[rev-vdW-DF2] CH3 adsorbed on Mo(110) precovered with 5.3 CH3 per nm², 1.12 nm² cell (remark: this method missed its lab check on clean surfaces): adsorption energy (negative if bound) = -1.93 eV, change in adsorption energy from the clean surface (positive if weaker) = 0.75 eV
[ωB97X-D3(BJ)] gaseous PtH(CH3)2Cl(CO)2: dipole moment = 4.47 D
[LC-ωPBE-D3(BJ)/SMD//B3LYP-D4] the aqueous oxidation of the Si-H bond of Si(OSiH3)3-H (a cluster model of silicon's native oxide) by HO2⁻, 3 further explicit waters, etchant at 1 mol/L, multistep oxidation (remark: this method missed its lab check): Gibbs energy barrier at 25 °C (largest rise from the reactants or any minimum reached first) = 87.9 kJ/mol, log10 of the Eyring rate per bond in s⁻¹ (25 °C, 1 mol/L of etchant) = -2.6
[scalar-relativistic r²SCAN] isolated neutral Ne–Ta atom pair, lowest-energy state found, ratio of the interatomic potential to the unscreened nuclear repulsion (remark: not checked against measurements; lacks spin-orbit coupling, which matters here): screening function (2.4 Å apart) = 6.25e-05, screening function (2.6 Å apart) = 3.96e-05, screening function (2.8 Å apart) = 2.5e-05, screening function (3 Å apart) = 1.53e-05
[rev-vdW-DF2] O absorbed interstitially just beneath the NiAl(110) surface with Al/Ni termination, least tightly bound of 4 adsorbed O per cell (5.7 per nm²), incorporated at its most favorable site 2.15 to 4.3 Å into the slab, with the others kept on the surface: height of O above the clean surface's top atoms = -2.38 Å, distance from O to the nearest Al = 1.86 Å, distance from O to the nearest Ni = 1.97 Å, distance from O to the nearest other O of the layer = 3.91 Å, Bader charge of O = -1.60 e
[BEEF-vdW on rev-vdW-DF2 geometries] bare Co(0001), ordered monolayer of the amine C18H39N (R-NH2 → RNH2*, R = octadecyl), 4.76 molecules per nm², 1 per cell (remark: this kind of calculation missed its lab check; such changes were mostly too negative): change in work function on coating = -2.88 eV
[r²SCAN+rVV10] gaseous N,N'-di-tert-butylacetamidine (HtBu-amd), C atom (bonded to 3 H and C; C-C 1.53 Å; the 3rd highest in binding energy of 3 such; one of 2 alike), isolated molecule: bond length C-H = 1.09 Å
[r²SCAN] planar-constrained hexagonal h-AlN with 16.7% of the cations replaced by Lu, in-plane lattice fixed to that of wurtzite (0001) at +1% biaxial strain, one Al40Lu8N48 special quasirandom structure (remark: not checked against measurements): energy relative to the wurtzite film = 319.7 meV per formula unit
[ωB97X-D3(BJ)] the transition state of the gas-phase reaction Hf(CH3O)(MeCp)2(CH3) + cyclo[NHSiH2NHSiH2] → Hf(NHSiH2NHSiH2OCH3)(MeCp)2(CH3), singlet path, step 1 of 2; second reactant: a molecular model of a silazane ring of two Si; surface modeled: silicon nitride: Si-O distance (bond that the reaction forms) = 2.32 Å, Si-O Mayer bond order (bond that the reaction forms) = 0.19
[r²SCAN] amorphous multicomponent oxide with In, Ga and Zn cations in a mole ratio of 1:3:6, O atom (bonded to 1 In, 1 Ga and 2 Zn; 2.31 Å from the defect) at an O vacancy (charge +2; the missing O was bonded to 2 In, 1 Ga and 1 Zn; nearest metals In at 2.0 Å, Zn at 2.2 Å, Ga at 2.3 Å, In at 2.7 Å and Zn at 3.3 Å) (remark: such values missed their lab check; a learned potential made the glass; includes a lasting rearrangement of the glass): quadrupole coupling C_Q of ¹⁷O = -1.54 MHz, field-gradient asymmetry η = 0.66
[B2GP-PLYP-D3(BJ)//ωB97X-D3(BJ)] gas-phase dissociation NtBu → (CH3)2CN + CH3, parent molecule: tert-butylnitrene (remark: not checked against measurements): bond dissociation energy at 0 K = 0.69 eV
[r²SCAN with HSE06 band edges] wurtzite gallium(III) nitride (P63mc), Mn in an interstitial position (Mn_i) (remark: a lower state may be missing; less sure for a partly filled d or f shell; a charge may not be stable; an unsure finite-size correction; the host's gap may be too narrow): transition level above valence band (+3/+2) = 0.15 eV, transition level below conduction band (+3/+2) = 3.06 eV
[transition-state theory on optB88-vdW//r²SCAN+rVV10] amorphous SiO2 film surface with an areal OH density of 4.1/nm², (cyclopentadienyl)tris(dimethylamido)hafnium adsorbed on a full inhibitor layer of bis(dimethylamino)dimethylsilane (bound by SiMe2(NMe2)2 + H* → SiC4H12N* + C2H7N; 2.1 per nm²), less one molecule per cell,, surface cell area 1.45 nm² (remark: not checked against measurements; one patch of a glass that a learned potential made; the reference layer relaxed to a lower form; the slab has a lower form; with estimated vibrations): Arrhenius activation energy of molecular desorption (250 °C) = 1.06 eV, log10 of the rate constant of molecular desorption in s⁻¹ (150 °C) = 6.5, log10 of the rate constant of molecular desorption in s⁻¹ (250 °C) = 8.9, log10 of the rate constant of molecular desorption in s⁻¹ (350 °C) = 10.5
[HSE06] elemental silicon-I, C–C defect pair (C_Si–C_i), charge 0, spin 1, about D2d symmetry, nucleus: Si with 4 Si at 2.35 Å, 5.49 Å from the atom with the most spin, mean of 8 alike (remark: the isotropic part lacks core polarization): principal ²⁹Si hyperfine value (smallest in size) = -5.61 MHz, principal ²⁹Si hyperfine value (middle in size) = -5.81 MHz, principal ²⁹Si hyperfine value (largest in size) = -7.50 MHz
[r²SCAN] one extra H2O molecule (intact or dissociated into two OH groups) in a-InGaZnO4 (cooling rate 270 K/ps), at a site beside a void where it rests at charge 0 as two hydroxyls, with O bonded to Ga at 1.85 Å, In at 2.09 Å, and O bonded to Zn at 1.96 Å, Zn at 2.01 Å, Zn at 2.15 Å, Fermi level at the conduction band minimum, against water vapour (remark: a learned potential made the glass; not checked against measurements, and a related check on crystals missed; without dispersion; one site in one model): formation energy (charge 0) = -2.05 eV
[RPBE//rev-vdW-DF2] c-[C(CHC)CHCHCHCH]* + O* → c-[C(CHC)CCHCHCH]* + OH* on Ru(0001): activation barrier from the separately adsorbed reactants = 1.86 eV